First-principles data

Task: estimate the r2SCAN meta-GGA result for the (10-14) surface of Sc2CSb [R-3m] (remark: on (10−14), next to C and Sc).
Answer: barrier to splitting gaseous H2 in r2SCAN 0.29 eV, barrier to splitting adsorbed H2 in r2SCAN 0.45 eV, transition-state energy for splitting H2 in r2SCAN 0.29 eV and energy of H2's fragments side by side in r2SCAN -0.10 eV